* tellurantimony (Sb<sub>2</sub>Te<sub>3</sub>), Na<sub>i</sub> defect, chemical potentials referenced to the elemental phases: rev-vdW-DF2 with HSE06 band edges (remark: an unsure finite-size correction; a lower state may be missing; not checked against measurements) formation energy with Fermi level in mid gap -0.61 eV, most stable charge with Fermi level in mid gap 1 e
* ordered Hf<sub>0.5</sub>Zr<sub>0.5</sub>O<sub>2</sub> (Cmmm, #65), W<sub>Zr</sub> defect, chemical potentials referenced to the elemental phases: rev-vdW-DF2 with HSE06 band edges (remark: not checked against measurements) formation energy with Fermi level in mid gap 4.07 eV, most stable charge with Fermi level in mid gap 2 e
* Al<sub>7</sub>BN<sub>8</sub> (Cm, #8), C<sub>i</sub> defect, ordered structure, atoms exchanged with the bulk elements: r2SCAN with HSE06 band edges (remark: a lower state may be missing; not checked against measurements) formation energy with Fermi level in mid gap 4.03 eV, most stable charge with Fermi level in mid gap 2 e
* monoclinic As<sub>2</sub>Se<sub>3</sub>, Al<sub>i</sub> defect, chemical potentials referenced to the elemental phases: r2SCAN+rVV10 with HSE06 band edges (remark: a lower state may be missing; not checked against measurements) formation energy with Fermi level in mid gap 0.13 eV, most stable charge with Fermi level in mid gap 1 e
* zinc-blende CdS (F-43m, #216), Al<sub>i</sub> defect, chemical potentials referenced to the elemental phases: rev-vdW-DF2 with HSE06 band edges (remark: a lower state may be missing; an unsure finite-size correction; not checked against measurements) formation energy with Fermi level in mid gap -0.23 eV, most stable charge with Fermi level in mid gap 3 e
* rhombohedral GeTe, Li<sub>Ge</sub> defect, chemical potentials referenced to the elemental phases: rev-vdW-DF2 with HSE06 band edges (remark: not checked against measurements) formation energy with Fermi level in mid gap -1.61 eV, most stable charge with Fermi level in mid gap -1 e
* N<sub>2</sub>OSi<sub>2</sub> (Cmc2<sub>1</sub>, #36), Ar<sub>i</sub> defect, chemical potentials referenced to the elemental phases: HSE06 (remark: a lower state may be missing; not checked against measurements) formation energy with Fermi level in mid gap 2.63 eV, formation energy with Fermi level at valence band top (charge 0) 2.63 eV
* CN<sub>4</sub>Si<sub>2</sub> (Aea2, #41), Ge<sub>C</sub> defect, chemical potentials referenced to the elemental phases: rev-vdW-DF2 with HSE06 band edges (remark: not converged with the cell's size; not checked against measurements) formation energy with Fermi level in mid gap 3.04 eV, most stable charge with Fermi level in mid gap -1 e
* alpha-quartz SiO2 (P3221), Sb on Si's site, with the pure elements as reservoirs: rev-vdW-DF2 with HSE06 band edges (remark: not converged with the cell's size; not checked against measurements) formation energy with Fermi level in mid gap 6.49 eV, most stable charge with Fermi level in mid gap -1 e
* CuAu-I Ga<sub>0.5</sub>Al<sub>0.5</sub>As, Y<sub>Al</sub> defect, ordered structure, atoms exchanged with the bulk elements: HSE06 (remark: a hybrid suits this metal reservoir poorly; not checked against measurements) formation energy with Fermi level in mid gap -0.07 eV, most stable charge with Fermi level in mid gap 0.00 e, formation energy with Fermi level at valence band top (charge 0) -0.07 eV
* zinc-blende AsIn (F-43m, #216), Sn<sub>In</sub> defect, chemical potentials referenced to the elemental phases: rev-vdW-DF2 with HSE06 band edges (remark: not checked against measurements) formation energy with Fermi level in mid gap 0.03 eV, most stable charge with Fermi level in mid gap 1 e
* 3C-CSi (F-43m, #216), Pd<sub>i</sub> defect, chemical potentials referenced to the elemental phases: r2SCAN with HSE06 band edges (remark: a lower state may be missing; not checked against measurements) formation energy with Fermi level in mid gap 7.72 eV, most stable charge with Fermi level in mid gap 1 e
* rutile SnO2 (P42/mnm), Bi on Sn's site, with the pure elements as reservoirs: r2SCAN with HSE06 band edges (remark: not checked against measurements) formation energy with Fermi level in mid gap 2.34 eV, most stable charge with Fermi level in mid gap 1 e
* c-Si, Re<sub>Si</sub> defect, chemical potentials referenced to the elemental phases: rev-vdW-DF2 with HSE06 band edges (remark: not checked against measurements) formation energy with Fermi level in mid gap 2.82 eV, most stable charge with Fermi level in mid gap -1 e
* macedonite (O<sub>3</sub>PbTi), W<sub>i</sub> defect, chemical potentials referenced to the elemental phases: rev-vdW-DF2 with HSE06 band edges (remark: a lower state may be missing; an unsure finite-size correction; the guest may have taken a host atom's site; not checked against measurements) formation energy with Fermi level in mid gap 2.09 eV, most stable charge with Fermi level in mid gap 6 e
* YAG (Al<sub>5</sub>O<sub>12</sub>Y<sub>3</sub>), Mg<sub>i</sub> defect, chemical potentials referenced to the elemental phases: r2SCAN with HSE06 band edges (remark: a lower state may be missing; not checked against measurements) formation energy with Fermi level in mid gap 0.72 eV, most stable charge with Fermi level in mid gap 2 e